Simulation summary

* Sn2GeSi5 [Pmm2]: PBEsol calculated gap between filled and empty levels 0.000 eV